compound & symmetry & system & method & result \\
\hline
rock-salt SrO & Fm-3m & In substituting for Sr, 1 in 16 & r2SCAN meta-GGA & a-axis length 5.157 angstrom; average bond length at the dopant site (6 nearest neighbors) 2.584 angstrom; per-atom volume change ΔV/V$_0$ -0.716 % \\
Fe$_3$Mn & P4/mmm & - & DFT (PBEsol) & a-axis length 2.766 angstrom; c-axis length 5.618 angstrom; D$_{calc}$ 8.593 g/cm3; avg. NN distance r$_{NN}$ 2.405 angstrom; minimum interatomic distance 2.403 angstrom \\
VNbO$_5$ & Pnma & Ge$_{O}$ defect (site 3 of 4), 1 in 20 & HSE06 hybrid DFT & a-axis length 11.78 angstrom; b-axis length 5.619 angstrom; c-axis length 7.129 angstrom; average nearest-neighbor distance at the doped site 1.937 angstrom; per-atom volume change ΔV/V$_0$ 3.453 % \\
Ti$_4$N$_5$ & I4/m & vanadium substitutional on Ti, 1 in 16 & r2SCAN meta-GGA & a-axis length 6.653 angstrom; c-axis length 4.125 angstrom; average bond length at the dopant site (6 nearest neighbors) 2.074 angstrom; per-atom volume change ΔV/V$_0$ -0.322 % \\
K$_2$FrH$_3$ & P-3m1 & - & HSE06 hybrid DFT & a-axis length 4.201 angstrom; c-axis length 10.40 angstrom; D$_{calc}$ 3.179 g/cm3; avg. NN distance r$_{NN}$ 2.941 angstrom; minimum interatomic distance 2.895 angstrom \\
Ge & P-3m1 & Ir substituting for Ge, 1 in 36 & r2SCAN meta-GGA & a-axis length 3.999 angstrom; c-axis length 6.571 angstrom; average bond length at the dopant site (4 nearest neighbors) 2.373 angstrom; per-atom volume change ΔV/V$_0$ -0.136 % \\
vanadium aluminium carbide MAX phase & - & Pb$_{V}$ defect, 6.25% Pb & DFT (PBEsol) & a-axis length 2.897 angstrom; c-axis length 13.36 angstrom; average bond length at the dopant site (3 nearest neighbors) 2.451 angstrom; per-atom volume change ΔV/V$_0$ 3.879 % \\
Mo$_4$TaSe$_{10}$ & P1 & vanadium substitutional on Mo (site 3 of 4), 1 in 8 & rVV10 & a-axis length 5.879 angstrom; b-axis length 6.723 angstrom; c-axis length 8.993 angstrom; average bond length at the dopant site (6 nearest neighbors) 2.532 angstrom; per-atom volume change ΔV/V$_0$ -0.187 % \\
distrontium stannate & P4$_2$/ncm & Cr$_{Sn}$ defect, 1 in 4 & DFT (PBEsol) & a-axis length 5.687 angstrom; c-axis length 12.36 angstrom; average bond length at the dopant site (6 nearest neighbors) 1.932 angstrom; per-atom volume change ΔV/V$_0$ -3.433 % \\
HfIrAl5 & P4/mmm & - & r2SCAN meta-GGA & a-axis length 4.186 angstrom; c-axis length 6.711 angstrom \\
Fr2PtCl6 & Fm-3m & Se substituting for Cl, 1 in 24 & r2SCAN meta-GGA & a-axis length 10.50 angstrom; average nearest-neighbor distance at the doped site 2.414 angstrom; per-atom volume change ΔV/V$_0$ 0.402 % \\
KScRu2O6 & Imm2 & - & r2SCAN meta-GGA & a-axis length 5.575 angstrom; b-axis length 7.579 angstrom; c-axis length 5.374 angstrom; D$_{calc}$ 5.590 g/cm3; avg. NN distance r$_{NN}$ 2.024 angstrom; minimum interatomic distance 1.924 angstrom \\